Computed values

ZnCdSn2O6 [#8], under uniaxial strain of -1.5% in the [001] direction by PBE -> a-axis lattice constant 11.67 Å, cell length b 3.279 Å, unit-cell parameter c 7.712 Å, theoretical density 6.062 g/cm^3, mean NN distance 2.053 Å, shortest Cd nearest-neighbour distance 2.131 Å
Hf2Zr3S7Se3 [#156], +1.5% equibiaxial strain in (0001) by rev-vdW-DF2 -> a-axis lattice constant 3.728 Å, unit-cell parameter c 29.39 Å, theoretical density 5.127 g/cm^3, mean NN distance 2.594 Å, shortest Se nearest-neighbour distance 2.687 Å, distance from Se to its farthest first-shell neighbor 2.705 Å
MgCdZnO3 [#8] by PBEsol -> a-axis lattice constant 11.08 Å, cell length b 3.317 Å, unit-cell parameter c 4.714 Å, theoretical density 5.293 g/cm^3, mean NN distance 2.003 Å, angle between the a and c axes of the conventional cell 115.1 deg
SiO2 [P6222] by PBE -> a-axis lattice constant 5.102 Å, unit-cell parameter c 5.583 Å, theoretical density 2.378 g/cm^3, mean NN distance 1.621 Å; vs measured: a = 5.01, c = 5.47 Å (β-quartz, high-temperature phase), density 2.533 g/cm³ (β-quartz)
ordered Si0.5Ge0.5 [#156] by PBEsol -> a-axis lattice constant 3.931 Å, unit-cell parameter c 9.621 Å, theoretical density 3.897 g/cm^3, mean NN distance 2.390 Å, shortest Ge nearest-neighbour distance 2.406 Å, distance from Ge to its farthest first-shell neighbor 2.456 Å
NiCuAl5 [#8] by r2SCAN -> a-axis lattice constant 11.90 Å, cell length b 2.704 Å, unit-cell parameter c 6.410 Å, theoretical density 4.278 g/cm^3, mean NN distance 2.526 Å, angle between the a and c axes of the conventional cell 104.5 deg
GeSi9 [Cm] by PBEsol -> a-axis lattice constant 12.79 Å, cell length b 3.863 Å, unit-cell parameter c 9.444 Å, theoretical density 2.662 g/cm^3, mean NN distance 2.356 Å, angle between the a and c axes of the conventional cell 119.5 deg
ordered In0.25Ga0.75Te [#156] by PBE+D3(BJ) -> a-axis lattice constant 4.129 Å, unit-cell parameter c 16.91 Å, theoretical density 5.548 g/cm^3, mean NN distance 2.628 Å, shortest In nearest-neighbour distance 2.615 Å, distance from In to its farthest first-shell neighbor 2.819 Å
Cr2PI [#31], under uniaxial strain of +2% in the [001] direction by PBE -> a-axis lattice constant 3.745 Å, cell length b 6.657 Å, unit-cell parameter c 6.442 Å, theoretical density 5.415 g/cm^3, mean NN distance 2.563 Å, shortest Cr nearest-neighbour distance 2.400 Å
Be8NbCr3 [#156] by PBE -> a-axis lattice constant 4.318 Å, unit-cell parameter c 7.081 Å
NbSiC2 [#156] by PBEsol -> a-axis lattice constant 3.194 Å, unit-cell parameter c 5.505 Å, theoretical density 4.950 g/cm^3, mean NN distance 1.952 Å
In3Cu5O4 [Pm] by PBEsol -> a-axis lattice constant 5.187 Å, cell length b 6.622 Å, unit-cell parameter c 5.689 Å, theoretical density 6.599 g/cm^3, mean NN distance 1.947 Å, angle between the a and c axes of the conventional cell 110.8 deg